{"compound": "tetragonal ordered Mg0.5Cd0.5O", "space_group": "P-4m2", "method": "GGA-PBEsol", "CdO–MgO mixing energy (F-43m endmembers as reference) [meV atom⁻¹]": -1.128}